LiRh2Bi [Fm-3m] by derived from the RPA on formation and cohesion (on PBEsol's orbitals) -> RPA-calculated energy of formation per atom of lithium -1.23 eV
Li5Cu9Al2Si4 [P-4m2] by derived from the RPA on formation and cohesion (on PBEsol's orbitals) -> RPA-calculated energy of formation per atom of lithium -0.82 eV
tetragonal Li4Pd [I4/m, tetragonal] by derived from the RPA on formation and cohesion (on PBEsol's orbitals) -> RPA-calculated energy of formation per atom of lithium -0.27 eV
B32 InLi by derived from the RPA on formation and cohesion (on PBEsol's orbitals) -> RPA-calculated energy of formation per atom of lithium -0.58 eV
rhombohedral Ga2Li5 [R-3m, rhombohedral] by derived from the RPA on formation and cohesion (on PBEsol's orbitals) -> RPA-calculated energy of formation per atom of lithium -0.36 eV
cubic AuLi2Sn [F-43m, cubic] by derived from the RPA on formation and cohesion (on PBEsol's orbitals) -> RPA-calculated energy of formation per atom of lithium -1.07 eV
tetragonal AgLi2Sn2 [I41/amd, tetragonal] by derived from the RPA on formation and cohesion (on PBEsol's orbitals) -> RPA-calculated energy of formation per atom of lithium -0.85 eV
monoclinic Au2Li2Si [C2/m, monoclinic] by derived from the RPA on formation and cohesion (on PBEsol's orbitals) -> RPA-calculated energy of formation per atom of lithium -0.95 eV
trigonal Li7Sn2 [P-3m1, trigonal] by derived from the RPA on formation and cohesion (on PBEsol's orbitals) -> RPA-calculated energy of formation per atom of lithium -0.53 eV
cubic CuGaLiZn [F-43m, cubic] by derived from the RPA on formation and cohesion (on PBEsol's orbitals) -> RPA-calculated energy of formation per atom of lithium -0.91 eV
tetragonal Cu3LiSi [P4/nmm, tetragonal] by derived from the RPA on formation and cohesion (on PBEsol's orbitals) -> RPA-calculated energy of formation per atom of lithium -0.74 eV
cubic Li3Sn [Fm-3m, cubic] by derived from the RPA on formation and cohesion (on PBEsol's orbitals) -> RPA-calculated energy of formation per atom of lithium -0.55 eV
rhombohedral Ga3Li8 [R-3m, rhombohedral] by derived from the RPA on formation and cohesion (on PBEsol's orbitals) -> RPA-calculated energy of formation per atom of lithium -0.32 eV